When C2H5* → C2H4* + H* on C49 TiSi2(021) (Si-terminated, a < c < b setting) is calculated with optB88-vdW//rev-vdW-DF2 (remark: the same calculation in rev-vdW-DF2 missed its lab check), the transition-state energy relative to the adsorbed reactant is 1.63 eV. We ran rev-vdW-DF2 on the decomposition of adsorbed SiI2N(C(CH3)(NCH3))(CH3) to adsorbed Me-amd and SiI2 on Si-terminated MnP-type RhSi(011) (lattice parameters b < a < c) (Me-amd: N,N'-dimethylacetamidinate) (remark: this method missed its lab check) and found that its transition-state energy relative to the adsorbed reactant is 0.58 eV. When the reaction Ru(CH2CHCHCH2)(PhEt)* → Ru(CH2CHCHCH)(PhEt)* + H* on Ru(0001) precovered with 3.8 NH per nm² (1.59 nm² cell, PhEt: ethylbenzene) is calculated with RPBE//rev-vdW-DF2 (remark: the reactant is unbound in this method, so this means little), the transition-state energy relative to the adsorbed reactant is 0.69 eV. We ran RPBE//rev-vdW-DF2 on the elementary step NH3* → NH2* + H* on C-covered Mo(321) with 9.0 preadsorbed C atoms per nm² (simulation cell of 1.11 nm² in the surface plane) (remark: the surface itself rearranges; the search may have missed a lower arrangement of the layer; may include a further rebuilding of the surface) and found that its transition-state energy relative to the adsorbed reactant is 1.14 eV and its ETS(covered) − ETS(clean), both relative to the gas phase is 0.27 eV.